DFT results

Formula & Symmetry & Theory & Magnetic moment per atom [μ_B/atom] \\
\hline
Li5BeAsS2 & P3m1 & r²SCAN & 0.00 \\
Ba2ZnBi2 & Ibam & r²SCAN & 0.00 \\